DFT results

Within HSE06+D3(BJ), PbZr<sub>2</sub>GeS<sub>6</sub>Se<sub>2</sub> in Cm (under biaxial strain of +1% in the (100) plane) is found to have a calculated electronic band gap of 1.15 eV.
Ta<sub>3</sub>HfCN<sub>3</sub> in Pm-3m was studied in HSEsol, where its calculated electronic band gap equals 0.00 eV.